Computed values

[RS-DDH] KTe₃O₆F (space group R3̄), Rb on the K site, 1 out of 4: calculated largest gap near E_F = 5.286 eV, calculated E_LUMO − E_HOMO = 5.286 eV
[BEEF-vdW] Cu₂HgSnTe₄ (space group I4̄2m), Mo on the Hg site, 1 out of 4 (remark: doubtful: it includes the strain energy of another functional's geometry): substitution energy = 1.50 eV
[DFT (r2SCAN)] BaLaAu₂Zn₂ (space group P3̄m1), Ga on the Zn site, 1 out of 8: lattice constant a = 4.623 Å, c-axis lattice parameter = 8.355 Å, doped-site bond distance d_avg, averaged over the 3 nearest neighbours = 2.659 Å, lattice volume change on a per-atom basis = 0.211 %
[DFT (LDA)] SbGaTe₃ (space group P2₁/m), 2D form, 2-layer-thick film: E_vac − E_CBM = 4.81 eV